compound, symmetry, system, functional, remark, result
KAg3Cl5F, Amm2, -, PBEsol, -, computed band gap 0.00 eV
Au3GaSn, "P21/m, #11", "(010) facet, 6.3 Å slab", HSE06, doubtful, mean density of states in a window of roughly ±0.2 eV centred on E_F 0.293 states/eV per atom
K3Ni2F7, "I4/mmm, #139", "Se_F (site 3 of 3), 1 out of 14", r2SCAN+rVV10, not the ground state, ΔE_sub 6.31 eV
Ca2BiF, "P21/c, #14", "(100) facet, 8.8 Å slab", BEEF-vdW, -, computed minimum vertical band gap 0.641 eV
RhGa3, "P42/mnm, #136", -, HSE06, -, mean density of states in a window of roughly ±0.4 eV centred on E_F 0.154 states/eV per atom
Ca6Sn2NS, "Fm-3m, #225", -, LDA, -, mean density of states in a window of roughly ±0.4 eV centred on E_F 0.516 states/eV per atom
Sc6WSb2, "P31m, #157", "Zr_Sc (11-fold site), 1 out of 18", PBEsol, -, computed highest occupied to lowest unoccupied eigenvalue gap 0.000 eV
Cs2AgCl, "Cmcm, #63", "(001) facet, 19.5 Å slab", r2SCAN+D3(BJ)-ATM+SOC, doubtful: it includes the strain energy of another functional's geometry, surface energy σ 0.24 J/m²